DFT results

Crystal & Space group & Case & Method & Result & measured \\
\hline
Ce₃Sn₅ & Cmcm, orthorhombic & - & r²SCAN & density 7.43 g/cm³; energy above competing phases 7 meV/atom; cohesive energy 4.24 eV/atom; states at Fermi level 0.82 per eV per atom & - \\
barium pentatitanate & P2₁/c, monoclinic & - & r²SCAN & density 4.55 g/cm³; energy above competing phases 1 meV/atom; cohesive energy 6.71 eV/atom & density 4.58 g/cm³ (monoclinic, calculated from crystal data) \\
mercurous tungstate & C2/c, monoclinic & - & r2SCAN+U & density 9.40 g/cm³; energy above competing phases -28 meV/atom & - \\
AsGe₂Mg₂P₃ & C2, monoclinic & - & r²SCAN & density 3.31 g/cm³; energy above competing phases 9 meV/atom; cohesive energy 3.41 eV/atom & - \\
La3Al2 & Immm & - & r²SCAN & density 5.34 g/cm³; energy above competing phases 10 meV/atom; cohesive energy 4.17 eV/atom; states at Fermi level 0.62 per eV per atom & - \\
GdCo2Ge2 & I4/mmm & - & r²SCAN & density 8.88 g/cm³; energy above competing phases 11 meV/atom; cohesive energy 4.77 eV/atom; states at Fermi level 0.49 per eV per atom & - \\
Ni₄TiZn₃ & Pmma, orthorhombic & - & r²SCAN & density 8.32 g/cm³; energy above competing phases 16 meV/atom; cohesive energy 3.78 eV/atom; states at Fermi level 0.38 per eV per atom & - \\
NaSi2P3 & Cmc21 & - & r2SCAN+rVV10 & density 2.30 g/cm³; cohesive energy 3.84 eV/atom & - \\
CsRuSe₂ & C2/c, monoclinic & - & r²SCAN & density 5.01 g/cm³; energy above competing phases 47 meV/atom; cohesive energy 3.74 eV/atom & - \\
tricalcium aluminate & I4/mmm, tetragonal & - & r²SCAN & density 3.56 g/cm³; energy above competing phases 42 meV/atom; cohesive energy 6.02 eV/atom & Ca3Al2O6 (Pa-3): density 3 g/cm³ (specific gravity) \\
SrZn₅ & P6/mmm, hexagonal & - & r²SCAN & density 6.31 g/cm³; energy above competing phases 27 meV/atom; cohesive energy 1.76 eV/atom; states at Fermi level 0.33 per eV per atom & - \\
schiavinatoite (BNbO₄) & - & - & r²SCAN & density 5.23 g/cm³; energy above competing phases -53 meV/atom; cohesive energy 6.80 eV/atom & density 5.27 g/cm³ (zircon type, X-ray density) \\
SbTe2 & P-3m1 & - & optB86b-vdW & density 6.58 g/cm³; energy above competing phases 58 meV/atom; states at Fermi level 0.67 per eV per atom & - \\
Cu₄Sc₃Si₄ & Immm, orthorhombic & - & r²SCAN & density 5.08 g/cm³; energy above competing phases -33 meV/atom; cohesive energy 4.86 eV/atom; states at Fermi level 0.20 per eV per atom & - \\
Tl6IO12 & R-3 & - & r²SCAN & density 9.65 g/cm³; energy above competing phases -41 meV/atom; cohesive energy 3.23 eV/atom; states at Fermi level 0.06 per eV per atom & - \\
InO₄Pa & I4₁/amd, tetragonal & - & r²SCAN & density 9.14 g/cm³; energy above competing phases 54 meV/atom; cohesive energy 6.32 eV/atom & - \\
Sr3CaPt & Cm & - & r²SCAN & density 4.13 g/cm³; energy above competing phases 55 meV/atom; cohesive energy 3.07 eV/atom; states at Fermi level 0.57 per eV per atom & - \\
CePtSi₂ & Cmcm, orthorhombic & - & r²SCAN & density 8.54 g/cm³; energy above competing phases -20 meV/atom; cohesive energy 5.82 eV/atom; states at Fermi level 0.65 per eV per atom & - \\
Cu₅Ge & R32, rhombohedral & - & r²SCAN & density 9.02 g/cm³; energy above competing phases 5 meV/atom; cohesive energy 3.88 eV/atom; states at Fermi level 0.29 per eV per atom & - \\
diniobium carbide & P3̄m1, trigonal & - & r²SCAN & density 7.76 g/cm³; energy above competing phases 10 meV/atom; states at Fermi level 0.27 per eV per atom & density 7.85 g/cm³ (Mo2C type, x-ray) \\
CEr₃Se₂ & Immm, orthorhombic & - & r²SCAN & density 9.03 g/cm³; energy above competing phases 28 meV/atom; states at Fermi level 0.26 per eV per atom & - \\
spinel MnSc₂Se₄ & - & - & r²SCAN & density 4.45 g/cm³; energy above competing phases -4 meV/atom; cohesive energy 4.74 eV/atom & - \\
PtTe₅ & P2/m, monoclinic & - & r2SCAN+rVV10 & density 7.91 g/cm³; energy above competing phases 39 meV/atom; cohesive energy 3.28 eV/atom; states at Fermi level 0.27 per eV per atom & - \\
MgTb & Pm3̄m, cubic & - & r²SCAN & density 5.53 g/cm³; energy above competing phases -21 meV/atom; states at Fermi level 1.31 per eV per atom & - \\
AsCaNaO₄ & Pnma, orthorhombic & - & r²SCAN & density 3.38 g/cm³; energy above competing phases -47 meV/atom; cohesive energy 4.76 eV/atom & - \\
MgS₄Ta₂ & P3̄m1, trigonal & - & r2SCAN+rVV10 & density 6.98 g/cm³; energy above competing phases 144 meV/atom; cohesive energy 5.66 eV/atom & - \\
Bi₄SeTe₂ & R3̄m, rhombohedral & - & LDA & density 8.81 g/cm³; energy above competing phases -2 meV/atom; states at Fermi level 0.03 per eV per atom & - \\
spinel copper cobalt sulfide & - & - & r²SCAN & density 4.91 g/cm³; energy above competing phases -41 meV/atom; cohesive energy 4.11 eV/atom; states at Fermi level 0.58 per eV per atom & density 4.8 g/cm³ (carrollite) \\
copper(I) dicyanamide & Cmcm, orthorhombic & - & rev-vdW-DF2 & density 2.64 g/cm³; energy above competing phases 336 meV/atom & - \\
Bi₂La₃Te & Immm, orthorhombic & - & r²SCAN & density 7.39 g/cm³; energy above competing phases -1 meV/atom; cohesive energy 4.62 eV/atom; states at Fermi level 0.37 per eV per atom & - \\
GeSc₂Te & P6₃/mmc, hexagonal & without spin polarization & r2SCAN+rVV10 & density 5.20 g/cm³; cohesive energy 4.96 eV/atom; states at Fermi level 0.154 per eV per atom & - \\
Bi₅Ga₂O₁₂ & C2/m, monoclinic & - & r²SCAN & density 8.91 g/cm³; energy above competing phases 61 meV/atom; cohesive energy 4.05 eV/atom; states at Fermi level 0.33 per eV per atom & - \\